| formula | space group | system | method | result |
|---|---|---|---|---|
| Fe2PdMn3Ni9 | Imm2, orthorhombic | - | DFT-PBEsol | total magnetic moment per atom 1.36 μ_B/atom |
| VFe2Pt3(101) slab | P4/mmm, tetragonal | film thickness 10.5 Å | DFT-PBEsol | surface energy per unit area 2.62 J/m2 |